DFT results

W2IrRu (#65) | PBEsol | density of states N(E) averaged over approximately EF ± 0.2 eV 0.758 states/eV per atom | average Fermi velocity 5.571 10⁵ m/s | polycrystalline shear modulus in the Voigt-Reuss-Hill approximation 173.8 GPa | E_Hill 447.3 GPa | isotropic Poisson ratio (VRH) 0.287 | longitudinal wave velocity of the polycrystalline aggregate 5.574 km/s